Computed values

| compound | symmetry | functional | remark | bulk elastic modulus [GPa] | measured |
|---|---|---|---|---|---|
| TaRu₂In | #123 | GGA-PBEsol | - | 223 | - |
| RbAgCdSe₂ | #119 | r²SCAN | - | 28 | - |
| La₃ZnCd₂Ga₉ | #22 | MACE-MPA-0 (machine-learned potential) | - | 65 | - |
| Ca3Cu6As3SbP2 | P31m | MACE-MPA-0 (machine-learned potential) | - | 59 | - |
| K₂Cd₂SSe₂ | #12 | GGA-PBEsol | - | 21 | - |
| CuAuAgZn₄ | #10 | PET-OMat-S (machine-learned potential) | - | 85 | - |
| ZrTi₂AgN | #123 | HSE | - | 174 | - |
| SrPb₂Te₂Se | #12 | MACE-MPA-0 (machine-learned potential) | - | 38 | - |
| CrMo₂Co₅ | #65 | r²SCAN | doubtful | 167 | - |
| TiCoAl₂ | #166 | EAM (force field) | doubtful: the cell is unstable against strain in DFT | 85 | - |
| Pt2Pd3Cu | P4/mmm | GGA-PBEsol | - | 226 | - |
| Nb3WMo2 | Imma | PET-OMAD-S (machine-learned potential) | - | 207 | - |
| MoRu6Co3 | P3m1 | PET-OMat-S (machine-learned potential) | - | 240 | - |
| In₂SnS | #122 | GGA-PBEsol | - | 42 | - |
| TaW₂MoN₄ | #187 | PET-OMat-S (machine-learned potential) | - | 370 | - |
| chromium gallium carbide (Cr₂GaC) | #160 | GGA-PBEsol | - | 208 | Cr2GaC (MAX 211): bulk modulus 188 GPa (anvil cell compression) |
| MgZrSn | #129 | MACE-MPA-0 (machine-learned potential) | - | 91 | - |
| lanthanum tantalate (LaTaO₄) | #15 | MACE-MPA-0+D3(BJ) (machine-learned potential) | - | 134 | - |
| CaMgAgGa | F-43m | PET-OMAD-S (machine-learned potential) | - | 48 | - |
| tin (Sn) | #63 | GFN1-xTB (tight binding) | - | 49 | Sn (β-Sn (white), I41/amd): bulk modulus 56.6 GPa (295 K) |
| Sc₃C | #71 | r²SCAN | - | 75 | - |
| MgAg₂Cu | #119 | EAM (force field) | - | 100 | - |
| Y5HfN6 | C2/m | PET-OMAD-S (machine-learned potential) | - | 193 | - |
| AgLiCdSiSe₃S | #1 | PET-OMAD-S+D3(BJ) (machine-learned potential) | - | 51 | - |
| MnCdAl₄O₈ | #216 | r²SCAN | - | 201 | - |
| Ca2Pt3InAl4 | P-4m2 | PET-OMat-S (machine-learned potential) | - | 89 | - |
| GaAlBAs₂P | #5 | PET-OMAD-S (machine-learned potential) | - | 88 | - |
| Al2S2Se | C2/m | r2SCAN+D3(BJ) | - | 36 | - |
| Pd₅Au₃ | #65 | EAM (force field) | - | 179 | - |
| Ba₂NiPd₃P₈ | #115 | PET-OMat-S (machine-learned potential) | - | 92 | - |
| Pt₃Pd₂ | #139 | PET-OMat-S (machine-learned potential) | - | 211 | - |
| BaGa4Al3 | P4/mmm | PET-OMAD-S (machine-learned potential) | - | 56 | - |